Calculated properties

Task: estimate the RPBE ΔSCF on r²SCAN+rVV10 geometries result for a C atom (bonded to 3 H and C; one of 2 alike) of intact adsorbed iPrOH on clean Ta(110) (coverage = 0.81/nm2) (remark: at best metastable, as a reacted form is lower).
Answer: binding energy of the C 1s photoemission line (zero at the Fermi level, calibrated using one measured line) 285.42 eV

Task: estimate the PBEsol ΔSCF on r²SCAN+rVV10 geometries result for a C atom (in C2H5OSb; bonded to 2 H, O and C) of the adsorbed product of the step O-H* + O-Sb(OEt)2* → (O)2Sb(OEt)* + EtOH (earlier: Sb(OEt)3 binds at O-H and loses OEt as EtOH) on amorphous SiO2 with a surface OH density of 4.1 nm⁻² (coverage = 0.69/nm2) (remark: its lab check passed, but had no case like this; one small patch, and a learned potential made the glass; the surface is metastable, as it has a lower form; the product may have lower forms; less sure, as electrons probably drifted into a level that the hole pulls down).
Answer: C 1s BE (vs. E_vac of the adsorbate-free surface, one-point calibration to experiment) 291.76 eV

Task: estimate the PBEsol ΔSCF on r²SCAN+rVV10 geometries result for a C atom (in a molecule with no bond to the surface; bonded to H, C and 2 Co) of intact adsorbed dicobalt hexacarbonyl tert-butylacetylene on hydroxylated α-Al2O3(0001) (15.3 bridging OH/nm²) (coverage = 0.73/nm2) (remark: its lab check passed, but had no case like this).
Answer: C 1s BE (vs. E_vac of the adsorbate-free surface, one-point calibration to experiment) 289.13 eV

Q: What does RPBE ΔSCF on r²SCAN+rVV10 geometries give for a C atom (bonded to H and 2 C, and to Mo of the surface; one of 2 alike) of intact adsorbed Ru(EtCp)2 on clean Mo(110) (coverage = 0.89/nm2) (remark: its lab check passed, but had no case like this; partly dissociated, with a bond stretched by over 18%)?
A: The binding energy of the C 1s photoemission line (zero at the Fermi level, calibrated using one measured line) is 283.75 eV.

Q: What does r²SCAN ΔSCF on r²SCAN+rVV10 geometries give for a C atom (bonded to 3 H and C; C-C 1.53 Å; one of 2 alike) of intact adsorbed AlEt3 on β-Si3N4(0001) with 6.0 OH and 6.0 NH per nm² (coverage 0.67 per nm²) (remark: its lab check passed, but had no case like this; the surface is metastable, as it has a lower form)?
A: The C 1s BE (vs. E_vac of the adsorbate-free surface, one-point calibration to experiment) is 289.73 eV.

Q: What does PBEsol ΔSCF on r²SCAN+rVV10 geometries give for a C atom (in C4H10Al; bonded to 2 H, C and Al) of reacted AlEt3 (split into C4H10Al (on Ga and O) and C2H5 (on Ga)) on clean β-Ga2O3(010) surface (coverage = 0.73/nm2) (remark: its lab check passed, but had no case like this; the surface is metastable, as it has a lower form; other products may be lower)?
A: The C 1s BE (vs. E_vac of the adsorbate-free surface, one-point calibration to experiment) is 289.56 eV.

Task: estimate the r²SCAN ΔSCF on r²SCAN+rVV10 geometries result for a C atom (in C9H21O3Ti; bonded to 3 H and C; one of 6 alike) of the adsorbed product of the step O-H* + Ti(OiPr)4 → O-Ti(OiPr)3* + iPrOH on hydroxylated w-ZnO(0001) with a bridging OH coverage of 5.6 nm⁻² (coverage = 0.92/nm2) (remark: its lab check passed, but had no case like this; the slab has an unscreened polarization field; the slab's own field lowers the top's lines by roughly 0.2 eV against the substrate's; the product may have lower forms).
Answer: C 1s BE (vs. E_vac of the adsorbate-free surface, one-point calibration to experiment) 287.80 eV

Task: estimate the r²SCAN ΔSCF on r²SCAN+rVV10 geometries result for a C atom (bonded to 3 H and C; one of 3 alike) of intact adsorbed GaEt3 on bare monoclinic HfO2(001) (coverage 0.95 per nm²) (remark: its lab check passed, but had no case like this; the surface is metastable, as it has a lower form).
Answer: C 1s BE (vs. E_vac of the adsorbate-free surface, one-point calibration to experiment) 289.80 eV

Task: estimate the PBEsol ΔSCF on r²SCAN+rVV10 geometries result for a C atom (in CH3Cl2Si; bonded to 3 H and Si) of reacted SiMeCl3 (split into CH3Cl2Si (on Si and Ti) and Cl (on Ti)) on clean C54 TiSi2(001) surface (coverage = 0.64/nm2) (remark: its lab check passed, but had no case like this; the thin slab distorts; the surface is metastable, as it has a lower form; other products may be lower; a charge-transfer final state, so the main line may lie higher).
Answer: binding energy of the C 1s photoemission line (zero at the Fermi level, calibrated using one measured line) 284.78 eV

Task: estimate the PBEsol ΔSCF on r²SCAN+rVV10 geometries result for a C atom (in C12H31MoN4; bonded to 3 H and N; C-N 1.47 Å; one of 2 alike) of reacted Mo(NtBu)2(NMe2)2 (turned into C12H31MoN4 (with H from the slab, on O)) on Si(100)-(2×1), with one OH and one H on each dimer, and every OH on the same side of the row (coverage 0.42 per nm²) (remark: its lab check passed, but had no case like this; the surface is metastable, as it has a lower form; other products may be lower).
Answer: C 1s BE (vs. E_vac of the adsorbate-free surface, one-point calibration to experiment) 289.85 eV

Q: What does PBEsol ΔSCF on r²SCAN+rVV10 geometries give for a C atom (in C6H18N3Ti; bonded to 3 H and N; one of 6 alike) of the adsorbed product of the step Ge-H* + Ti(NMe2)4 → Ge-Ti(NMe2)3* + HNMe2 on H–Ge(100)(2×1) with one Ge–H bond per dimer atom (coverage = 0.78/nm2) (remark: its lab check passed, but had no case like this; the product may have lower forms)?
A: The C 1s BE (vs. E_vac of the adsorbate-free surface, one-point calibration to experiment) is 290.83 eV.

Q: What does HSE06 ΔSCF on r²SCAN+rVV10 geometries give for a C atom (bonded to H, 2 C and Hf; one of 5 alike) of intact adsorbed HfCp(NMe2)3 on clean (110)-oriented GaAs surface (coverage = 0.74/nm2) (remark: its lab check passed, but had no case like this)?
A: The C 1s BE (vs. E_vac of the adsorbate-free surface, one-point calibration to experiment) is 289.96 eV.

Task: estimate the RPBE ΔSCF on r²SCAN+rVV10 geometries result for a C atom (bonded to H and 2 C, and to 2 W of the surface; one of 3 alike) of intact adsorbed HfCp(NMe2)3 on bare W(110) (coverage 0.88 per nm²) (remark: its lab check passed, but had no case like this; partly dissociated, with a bond stretched by over 18%).
Answer: binding energy of the C 1s photoemission line (zero at the Fermi level, calibrated using one measured line) 284.24 eV

Task: estimate the PBEsol ΔSCF on r²SCAN+rVV10 geometries result for a C atom (in C2HF3O2; bonded to 3 F and C) of reacted CF3COOH (inserted into a surface Si-N bond) on NH2-, OH- and NH-terminated amorphous Si2N2O (1.7, 3.4 and 3.4 per nm², respectively) (coverage = 0.85/nm2) (remark: its lab check passed, but had no case like this; one small patch, and a learned potential made the glass; the surface is metastable, as it has a lower form; other products may be lower).
Answer: C 1s BE (vs. E_vac of the adsorbate-free surface, one-point calibration to experiment) 297.05 eV

Q: What does RPBE ΔSCF on r²SCAN+rVV10 geometries give for a C atom (bonded to 2 H, N and C; one of 4 alike) of intact adsorbed Hf(NEtMe)4 on clean Al(111) (coverage = 0.69/nm2) (remark: its lab check passed, but had no case like this)?
A: The binding energy of the C 1s photoemission line (zero at the Fermi level, calibrated using one measured line) is 286.01 eV.

Task: estimate the PBEsol ΔSCF on r²SCAN+rVV10 geometries result for a C atom (bonded to H and 2 C, and to 2 Ru of the surface) of intact adsorbed CoCp2 on clean (110)-oriented RuAl surface (coverage = 1.00/nm2) (remark: its lab check passed, but had no case like this; partly dissociated, with a bond stretched by over 18%; may be in another magnetic state; at best metastable, as a reacted form is lower).
Answer: binding energy of the C 1s photoemission line (zero at the Fermi level, calibrated using one measured line) 284.90 eV